HSE06 + SOC gives conduction electrons in Sr(HSeO3)2 (strontium hydrogen selenite) (P-1) a thermopower S with 1e+18 carriers/cm³ at room temperature of -725 μV/K, a thermopower S with 1e+19 carriers/cm³ at room temperature of -527 μV/K, a thermopower S with 1e+20 carriers/cm³ at room temperature of -330 μV/K and a thermopower S with 1e+21 carriers/cm³ at room temperature of -142 μV/K. r²SCAN gives Cu3(OH)2F4 (P21/c) a vibrational Helmholtz energy A_vib at 50 K of 103 meV atom⁻¹, a vibrational Helmholtz energy A_vib at 100 K of 101 meV atom⁻¹, a vibrational Helmholtz energy A_vib at 200 K of 91 meV atom⁻¹, a vibrational Helmholtz energy A_vib at 298 K of 74 meV atom⁻¹, a vibrational Helmholtz energy A_vib at 600 K of -10 meV atom⁻¹ and a vibrational Helmholtz energy A_vib at 1000 K of -174 meV atom⁻¹. r²SCAN+rVV10 predicts that Ga2S3 (digallium trisulfide) (I41md) has a minimum Ga–S interatomic distance of 2.22 Å. r²SCAN predicts that ZnP2 (Pna21) has an averaged LO-phonon energy ELO of 32 meV.